Computed values

| Formula | Symmetry | Theory | Plasma energy ħω_p [eV] | rms Fermi velocity ⟨v_F²⟩^(1/2) [×10⁵ m/s] | Product of resistivity and mean free path [×10⁻¹⁶ Ω m²] | Smallest principal plasma frequency [eV] | Drude plasma energy (maximum over directions) [eV] | Product of resistivity and electron mean free path along the most favourable axis [×10⁻¹⁶ Ω m²] |
|---|---|---|---|---|---|---|---|---|
| orthorhombic V2IrSi | No. 71 | r2SCAN | 4.83 | 4.67 | 10.7 | 3.04 | 5.82 | 7.84 |
| orthorhombic La5NiTe2 | No. 55 | r2SCAN+rVV10 | 1.77 | 1.99 | 33.3 | 1.46 | 2.19 | 23.5 |